Computed values

Task: estimate the HSE06 result for substitutional Tc on the Ga site in gallium phosphide (charge -1, spin 1/2, about C3v symmetry, nucleus: P with 4 Ga at 2.35 to 2.37 Å, 6.02 Å from the atom with the most spin, mean of 3 alike) (remark: the isotropic part lacks core polarization).
Answer: isotropic ³¹P hyperfine coupling constant 75.3 MHz and axial hyperfine parameter b of phosphorus-31 (with A∥ = a + 2b) 5.19 MHz

Task: estimate the HSE06 on r2SCAN geometries result for an O atom (bonded to 3 In and 1 Zn; 2.76 Å from the defect) at an O vacancy with one H 2.2 Å away (charge -1; as H on metal; the missing O was bonded to 2 Ga and 1 Zn; the metals nearest to the vacant site are Ga at 1.6 Å, Ga at 1.6 Å, Zn at 2.1 Å, Ga at 3.2 Å and Zn at 3.4 Å) in amorphous InGaZnO$_{4}$ quenched at 3 K/ps (remark: such values missed their lab check; a learned potential made the glass; metals trap two of the electrons, and in HSE06 such forms are almost never as stable as charge +1).
Answer: ¹⁷O C_Q -1.65 MHz